Simulation summary

rev-vdW-DF2 predicts that atomic B on the Si-terminated TaSi2(10-12) surface (1.0 B atoms/nm², most stable site) has a largest displacement of a host atom of 0.40 Å and a strain energy of the host lattice of 0.95 eV.
transition-state theory on ωB97M-V//r2SCAN+rVV10 predicts that the reaction WF6 → WF5* + F* at a full inhibitor layer of acetic acid (bound by AcOH + OH* → C2H3O2* + H2O; 5.4 per nm²) on amorphous Al2O3 with 7.2 OH per nm² (1.11 nm² cell, gas at 10 Pa) (remark: not checked against measurements; from a constrained structure, not a true saddle; one patch of a glass that a learned potential made; the reference layer relaxed to a lower form; the slab has a lower form; with estimated vibrations) has a log10 of the rate constant of the reaction from the adsorbed state in s⁻¹ (400 °C) of -2.0.
r2SCAN with a full core hole gives an O atom (neighbours Zn at 1.95 Å (which has 4 O), Ga at 1.99 Å (5 O), In at 2.10 Å (5 O)) in amorphous indium gallium zinc oxide with an atomic ratio of In:Ga:Zn = 4:2:3 (defect-free, quenched sample 2, 1 eV broadening, energy scale calibrated to ZnO's measured peak) (remark: such values missed their lab check; a learned potential made the glass) an onset of the O K-edge absorption (where the cross-section reaches 0.25 Mb) of 531.18 eV, a centroid of the O K-edge absorption (over 528 to 548 eV) of 538.30 eV, a peak energy of the O K-edge absorption (1st of 4 peaks) of 536.6 eV, a peak energy of the O K-edge absorption (2nd of 4 peaks) of 539.0 eV, a peak energy of the O K-edge absorption (3rd of 4 peaks) of 543.6 eV and a peak energy of the O K-edge absorption (4th of 4 peaks) of 546.7 eV.
DFT (r2SCAN) gives F on O's site next to N on O's site in wurtzite ZnO in P63mc (charge 0) a Bader charge of Zn (one atom 1.3 Å from the defect's centre) of 1.18 e, a Bader charge of Zn (one atom 2.2 Å from the defect's centre) of 1.28 e, a Bader charge of Zn (mean over 2 atoms 2.6 Å from the defect's centre) of 1.21 e, a Bader charge of O (mean over 2 atoms 2.8 Å from the defect's centre) of -1.27 e, a Bader charge of Zn (mean over 2 atoms 3.3 Å from the defect's centre) of 1.28 e and a Bader charge of Zn (one atom 3.4 Å from the defect's centre) of 1.20 e.